Calculated properties

Within GGA-PBEsol, a two-dimensional (2D) nanosheet of SnYSbTe$_4$ (remark: doubtful) is found to have an ionization potential (IP) of 5.83 eV.
Within r2SCAN+D3(BJ)-ATM, a two-dimensional (2D) nanosheet of NaNbCl$_6$ (under an in-plane biaxial strain of +1.5%) is found to have an ionization potential (IP) of 8.04 eV.
Within r²SCAN, a two-dimensional (2D) nanosheet of Ga$_6$Te$_3$Se$_2$S (uniaxially strained by +1.5% along a shortest lattice vector) (remark: doubtful) is found to have an ionization potential (IP) of 5.74 eV.
Within r²SCAN, a two-dimensional (2D) nanosheet of GeSb$_2$Se$_4$ (remark: doubtful) is found to have an ionization potential (IP) of 5.87 eV.
Within RPBE, a two-dimensional (2D) nanosheet of SnO is found to have an ionization potential (IP) of 5.16 eV.
Within r²SCAN, a sheet of GaS (+1% uniaxial strain in its plane, at right angles to a shortest lattice vector) is found to have an ionization potential (IP) of 6.50 eV.
Within HSE06@PBE, a two-dimensional (2D) nanosheet of Ge$_2$NCl (under an in-plane biaxial strain of -1%) is found to have an ionization potential (IP) of 4.99 eV.
A two-dimensional (2D) nanosheet of SnS$_2$ (under an in-plane biaxial strain of +2%) was studied in HSEsol, where its ionization potential (IP) equals 7.52 eV.
Within WC, a sheet of MnSb2Se2Te2 is found to have an ionization potential (IP) of 4.80 eV.
Within WC, a two-dimensional (2D) nanosheet of SnSSe (remark: doubtful) is found to have an ionization potential (IP) of 6.33 eV.
A sheet of ZrNBr was studied in MS2, where its ionization potential (IP) equals 6.66 eV.
Within GGA-PBEsol, a two-dimensional (2D) nanosheet of MoW$_2$Se$_6$ is found to have an ionization potential (IP) of 5.21 eV.
Within LAK, a two-dimensional (2D) nanosheet of MoSSe (under an in-plane biaxial strain of +1.5%) (remark: doubtful) is found to have an ionization potential (IP) of 5.55 eV.
A two-dimensional (2D) nanosheet of ZnPbCl$_6$ was studied in GGA-PBEsol, where its ionization potential (IP) equals 7.92 eV.
Within GGA-PBEsol, a sheet of GeSe (-1.5% biaxial strain in its plane) is found to have an ionization potential (IP) of 4.01 eV.
A two-dimensional (2D) nanosheet of CdPb$_3$O$_4$ (under an in-plane biaxial strain of +0.8%) was studied in LDA (remark: doubtful), where its ionization potential (IP) equals 4.33 eV.
Within LDA, a sheet of Ga2TeSe (remark: doubtful) is found to have an ionization potential (IP) of 5.17 eV.
A two-dimensional (2D) nanosheet of BiGe$_2$SbS$_5$ was studied in GGA-PBE (remark: doubtful), where its ionization potential (IP) equals 5.68 eV.
Within GGA-PBE, a two-dimensional (2D) nanosheet of Sb$_2$S$_3$ (uniaxially strained by +1.2% along a shortest lattice vector) is found to have an ionization potential (IP) of 5.91 eV.
Within GGA-PBE, a sheet of AgP2BiSe6 (-3% biaxial strain in its plane) (remark: doubtful) is found to have an ionization potential (IP) of 5.58 eV.
A two-dimensional (2D) nanosheet of ordered Sn$_{0.5}$Ge$_{0.5}$Se$_{1.25}$S$_{0.75}$ was studied in LDA (remark: doubtful), where its ionization potential (IP) equals 6.20 eV.
A two-dimensional (2D) nanosheet of Bi$_3$SbS$_6$ was studied in GGA-PBEsol (remark: doubtful), where its ionization potential (IP) equals 6.07 eV.
A two-dimensional (2D) nanosheet of ordered Mg$_{0.5}$Cd$_{0.5}$Cl$_2$ (at the lattice parameters of MgZnCl$_4$) was studied in GGA-PBEsol, where its ionization potential (IP) equals 7.80 eV.
A sheet of Bi2SeTe2 (+1% uniaxial strain in its plane, at right angles to a shortest lattice vector) was studied in HSE06@PBE (remark: doubtful), where its ionization potential (IP) equals 6.22 eV.